formula & case & functional & remark & result \\
\hline
the reaction CHCCH* + O* → CHCC* + OH* on Mo(321) & - & rev-vdW-DF2 & this method missed its lab check & energy barrier measured from the isolated adsorbed reactants 1.38 eV \\
bixbyite In2O3 & In-site Na, charge 0, on the In site with 6 O at 2.13 to 2.23 Å, atom: O with 1 O at 1.51 Å, 1 Na at 2.22 Å and 2 In at 2.29 to 2.32 Å, 2.2 Å from the defect & PBEsol ΔSCF on r2SCAN geometries & such values missed their lab check & O 1s core-level shift relative to the perfect crystal 1.72 eV \\
bare Mo(110) vs. amorphous Si3N4 (4.3 nm⁻² NH2, 4.3 nm⁻² NH) & initial uptake of Mo(C6H6)2 after the inhibitor acetic acid (100 Pa; a full layer wherever it stays), precursor at 10 Pa & transition-state theory on optB88-vdW//r2SCAN+rVV10 (no better than guessing on published processes) & r2SCAN+rVV10 missed its lab check on sticking probabilities; first steps on ideal surfaces, not a film's selectivity; one patch of a glass that a learned potential made; the limits are for a further step that takes 1 s or no time; the slab has a lower form; this approach missed its lab check on selectivity; uptake on Si3N4 is rough & lower bound on log10 of the ratio of uptake rates, Mo(110) to Si3N4, at 150 °C -12.9; upper bound for the uptake rate on Mo(110) relative to that on Si3N4, as log10, at 150 °C 13.8 \\
H adatom on freestanding monolayer 1T-ZrS2 & - & r2SCAN+rVV10 & depends on the cell's size; not checked against measurements & binding energy of the free neutral atom to the sheet (positive if bound) 1.58 eV \\
vapor-phase conversion of Rh(CH2CHCH2)(CO) into Rh(CH2CHCH2)(SiH3)2(CO) via Si2H6 oxidative addition & - & ωB97M-V//ωB97X-D3(BJ) & this method missed its lab check on transition metals' reaction enthalpies; the bond is only partly broken in the product & ΔH_rxn at 298 K -178.1 kJ/mol; reaction Gibbs free energy (T = 100 °C, p = 1 bar) -114.4 kJ/mol; reaction Gibbs free energy (T = 200 °C, p = 1 bar) -96.9 kJ/mol; reaction Gibbs free energy (T = 300 °C, p = 1 bar) -79.6 kJ/mol; reaction Gibbs free energy (T = 400 °C, p = 1 bar) -62.3 kJ/mol \\
gas-phase dissociation InMe2(OMe)⁺ → InMe(OMe) + CH3⁺ & - & ωB97M-V//ωB97X-D3(BJ) & not checked against measurements & E_diss at 0 K 4.18 eV \\
amorphous sp² network of BN & one N2 molecule, at one cell's lowest site, centred 3.13 Å from the nearest atom of the undisturbed glass, closest contact N to B 2.97 Å & PBE0-D3(BJ) on r2SCAN+rVV10 geometries & not checked against measurements; the glass is a bond-switching model; for the intact gas, which may also react with the glass & E(host + dissolved gas) − E(host) − E(free gas) -0.24 eV \\
O vacancy with added N near the interface of orthorhombic Hf0.5Zr0.5O2(100) on amorphous SiO2 & 0.3 Å into the orthorhombic Hf0.5Zr0.5O2 from interface 1 & HSE06 & one site in one model & spin-only total magnetic moment of the supercell, charge state +3 2 μB; nearest-neighbor distance of the N atom, to O, charge state +3 1.209 angstrom; IAO atomic charge of N for the defect in charge state +3 -0.17 e; largest atomic Hirshfeld spin population, on N, charge state +3 0.94 μB \\
aqueous cleavage of the Ge-O bond of GeH(GeH3)2-OH (a cluster model of germanium) by H2O2 (keeping its O-O bond) & 3 further explicit waters, etchant at 1 mol/L, associative path & ωB97M-V/C-PCM//B3LYP-D4 & this method missed its lab check & Gibbs energy of activation at 25 °C taken as the largest increase from the reactants or any preceding minimum 106.7 kJ/mol; log10(k_Eyring/s⁻¹) per bond at 25 °C with 1 mol/L etchant -5.9 \\
interstitial oxygen in amorphous InGaZnO4 & at a site where it rests at charge 0 as a peroxide ion, with O bonded to Zn at 1.95 Å, Zn at 2.06 Å, and O bonded to Ga at 1.90 Å, In at 2.32 Å & HSE06 & a learned potential made the glass; not checked against measurements, and a related check on crystals missed; a single hole may be bound too weakly; one site in one model & (0/-) thermodynamic transition level below the conduction band edge -0.07 eV; (-/2-) thermodynamic transition level below the conduction band edge 1.53 eV; (0/-) thermodynamic transition level above the valence band edge 2.55 eV; (-/2-) thermodynamic transition level above the valence band edge 0.95 eV \\
beta-Si3N4 & Si-site Mn, in its lowest form at each charge & HSE06 & the supercell may bias an open shell's anisotropy; not checked against measurements & slope of the defect formation energy versus biaxial strain in the (001) plane (tensile positive) for charge state 0 -22 meV/%; dE_f/dε for uniaxial stress ∥ [100] (ε > 0 in tension, q = 0, min. over orientations) -17 meV/%; strain derivative of the defect formation energy for uniaxial stress along [100] (tensile strain positive), charge state 0, maximum over defect orientations 0 meV/% \\
the first transition state in the aqueous cleavage of the Ge-O bond of GeH2(SiH3)-OH (a cluster model of SiGe) by H2O2 (keeping its O-O bond) & 3 further explicit waters, etchant at 1 mol/L, associative path; at this point: Ge-O forms and 2 H transfers & B3LYP-D4/C-PCM & - & internuclear distance of the scissile Ge–O bond to the leaving group 1.985 angstrom; absolute value of the imaginary frequency 210 cm⁻¹; forming Ge–O bond distance 2.154 angstrom; attack angle relative to the bond to the leaving group 168 ° \\